Calculated properties

PtPdFe3 [I4mm] by HSE12 => electronic DOS in a window of about ±0.4 eV centered on the Fermi energy 0.391 states/eV per atom, spin polarization P close to the Fermi level -52.57 %, maximum atom-resolved spin moment 3.402 Bohr magnetons